{"formula": "Ca3V2O8", "sg": "R-3c", "case": "(11-20) surface", "xc": "r²SCAN", "ionisation energy [eV]": 5.86}
{"formula": "AlSbO4", "sg": "Cmmm", "case": "(100) surface", "xc": "r²SCAN", "ionisation energy [eV]": 8.06}
{"formula": "Ba3AgTeO6Cl", "sg": "P21/m", "case": "(001) surface", "xc": "r²SCAN", "ionisation energy [eV]": 4.09}
{"formula": "half-Heusler HfRhSb", "case": "(110) face", "xc": "r²SCAN", "ionisation energy [eV]": 4.08}
{"formula": "monoclinic zinc tungsten oxide", "case": "(010) face", "xc": "r²SCAN", "ionisation energy [eV]": 7.46}
{"formula": "HgGeSiO5", "sg": "C2/c", "case": "(100) face", "xc": "r²SCAN", "ionisation energy [eV]": 7.06}
{"formula": "SrCa2O3", "sg": "C2/m", "case": "(131) surface", "xc": "r²SCAN", "ionisation energy [eV]": 4.00}
{"formula": "brannerite-type zinc metavanadate", "sg": "C2/m", "case": "(201) face", "xc": "r²SCAN", "ionisation energy [eV]": 8.51}
{"formula": "BaSnSeS", "sg": "P2_1/c", "case": "(010) face", "xc": "r2SCAN+rVV10", "ionisation energy [eV]": 3.81}
{"formula": "Na2Fe3O6", "sg": "C2/m", "case": "(10-1) surface", "xc": "r2SCAN+U+rVV10", "ionisation energy [eV]": 4.85}
{"formula": "Lu2O(CO3)2", "sg": "P4_2/m", "case": "(100) face", "xc": "r2SCAN+rVV10", "ionisation energy [eV]": 7.40}
{"formula": "Ba2TaN3", "sg": "C2/c", "case": "(010) face", "xc": "r²SCAN", "ionisation energy [eV]": 2.21}
{"formula": "KNaBi2Te4", "sg": "R-3m", "case": "(01-18) face", "xc": "r2SCAN+rVV10", "ionisation energy [eV]": 4.91}
{"formula": "SrNdAlGeO6", "sg": "P2_1/m", "case": "(11-1) face", "xc": "r²SCAN", "remark": "4f levels left out", "ionisation energy [eV]": 5.63}
{"formula": "lanthanum scandium oxide", "sg": "P6_3/mmc", "case": "(10-10) face", "xc": "r²SCAN", "ionisation energy [eV]": 5.43}
{"formula": "orthorhombic antiperovskite Ba3SiO", "case": "(100) face", "xc": "r²SCAN", "ionisation energy [eV]": 1.68}
{"formula": "SnSiF6", "sg": "R-3", "case": "(01-12) surface", "xc": "r2SCAN+rVV10", "ionisation energy [eV]": 8.02}
{"formula": "MgAl2SiO6", "sg": "Cmcm", "case": "(110) face", "xc": "r²SCAN", "ionisation energy [eV]": 6.95}
{"formula": "silicon dioxide", "sg": "P6_222", "case": "(11-20) face", "xc": "r²SCAN", "ionisation energy [eV]": 8.13, "experimental value": "SiO2 (amorphous): ionisation energy = 9.4 eV"}
{"formula": "Ni9Co2O12", "sg": "C2/m", "case": "(11-2) surface", "xc": "r2SCAN+U", "ionisation energy [eV]": 4.88}
{"formula": "dysprosium digermanate", "sg": "Fd-3m", "case": "(211) face", "xc": "r²SCAN", "remark": "4f levels left out", "ionisation energy [eV]": 6.06}
{"formula": "MgH2", "sg": "P-3m1", "case": "(0001) surface", "xc": "r²SCAN", "ionisation energy [eV]": 6.95}
{"formula": "Li2MgSiTe4", "sg": "I-42m", "case": "(101) face", "xc": "r2SCAN+rVV10", "ionisation energy [eV]": 5.03}
{"formula": "Ti3B16O6N16", "sg": "P-3", "case": "(0001) face", "xc": "r²SCAN", "ionisation energy [eV]": 6.09}
{"formula": "BaCaH4", "sg": "P4/nmm", "case": "(001) face", "xc": "r²SCAN", "ionisation energy [eV]": 3.36}
{"formula": "ZnGa2SnN4", "sg": "I-42m", "case": "(102) face", "xc": "r²SCAN", "ionisation energy [eV]": 5.29}
{"formula": "Bi3VO7", "sg": "P-1", "case": "(001) surface", "xc": "r²SCAN", "ionisation energy [eV]": 6.20}
{"formula": "Cs2SnTe3", "sg": "P-1", "case": "(110) face", "xc": "r²SCAN", "ionisation energy [eV]": 4.42}
{"formula": "HfNb2O6", "sg": "P42/mnm", "case": "(100) surface", "xc": "r²SCAN", "ionisation energy [eV]": 4.79}
{"formula": "Sr2SmNbO6", "sg": "P21/c", "case": "(10-1) surface", "xc": "r²SCAN", "remark": "4f levels left out", "ionisation energy [eV]": 5.56}
{"formula": "Ac3FeAl2O9", "sg": "C2/m", "case": "(20-1) face", "xc": "r2SCAN+U", "ionisation energy [eV]": 4.79}
{"formula": "scheelite-type calcium molybdenum oxide", "sg": "I4_1/a", "case": "(001) face", "xc": "r2SCAN+rVV10", "ionisation energy [eV]": 7.72}